Calculated properties

Ru3NiGeSi3 (space group Pm), on the lattice of Pt3NiGeSi3 by DFT (r2SCAN) => mean NN distance 2.429 angstrom, average Ru-site bond length (10 nearest neighbors) 2.655 angstrom
WMoS₄, 2D form, +2% uniaxial strain along a shortest lattice vector, other dimensions held by DFT (PBEsol) => mean NN distance 2.393 angstrom, z_max − z_min of the atomic positions 3.104 angstrom, minimum first-shell distance around Mo 2.396 angstrom, longest Mo–X distance (X = first-shell neighbor) 2.405 angstrom
Zn7S4Se3 (space group R3m), +1.6% biaxial strain in the (0001) plane, other dimensions held by DFT (r2SCAN) => mean NN distance 2.381 angstrom, minimum first-shell distance around S 2.342 angstrom, longest S–X distance (X = first-shell neighbor) 2.395 angstrom
CdZnSe₂ (space group R3m, #160), +3% biaxial strain in the (0001) plane, other dimensions held by DFT (PBEsol) => mean NN distance 2.531 angstrom, minimum first-shell distance around Zn 2.461 angstrom, longest Zn–X distance (X = first-shell neighbor) 2.560 angstrom
Ni4B3 (space group Pnma), -3% biaxial strain in the (001) plane, other dimensions held by DFT (r2SCAN) => mean NN distance 1.948 angstrom, minimum first-shell distance around Ni 1.950 angstrom, longest Ni–X distance (X = first-shell neighbor) 2.591 angstrom
TlGa3AlAs5 (space group R3m), on the lattice of TlGa3AlP5 by DFT (r2SCAN) => mean NN distance 2.385 angstrom, average As-site bond length (4 nearest neighbors) 2.415 angstrom
Hf₄S₂Se₃Te₃ (space group P3m1, #156), +2% uniaxial strain along [1-100], other dimensions held by PBE+D3(BJ) => mean NN distance 2.676 angstrom, minimum first-shell distance around Hf 2.532 angstrom, longest Hf–X distance (X = first-shell neighbor) 2.890 angstrom
HfTaSe4, sheet, -3% biaxial strain in its plane by DFT (PBE) => mean NN distance 2.612 angstrom, z_max − z_min of the atomic positions 3.349 angstrom, minimum first-shell distance around Hf 2.647 angstrom, longest Hf–X distance (X = first-shell neighbor) 2.649 angstrom
SnGeSe2 (space group R-3m), +3.6% uniaxial strain along [11-20], other dimensions held by DFT (PBEsol) => mean NN distance 2.845 angstrom, minimum first-shell distance around Se 2.810 angstrom, longest Se–X distance (X = first-shell neighbor) 2.999 angstrom
Cd₂Mn₃O₈ (space group C2/m, #12), +3% biaxial strain in the (010) plane, other dimensions held by DFT (LDA) => mean NN distance 1.934 angstrom, minimum first-shell distance around O 1.840 angstrom, longest O–X distance (X = first-shell neighbor) 1.962 angstrom
Ag5NiSn2 (space group Pmm2), +2.25% shear strain between [001] and [010] by DFT (PBEsol) => mean NN distance 2.795 angstrom, minimum first-shell distance around Ag 2.793 angstrom, longest Ag–X distance (X = first-shell neighbor) 3.075 angstrom
Ge2Si3 (space group Imm2), +1% uniaxial strain along [001], other dimensions held by DFT (r2SCAN) => mean NN distance 2.392 angstrom, minimum first-shell distance around Si 2.374 angstrom, longest Si–X distance (X = first-shell neighbor) 2.409 angstrom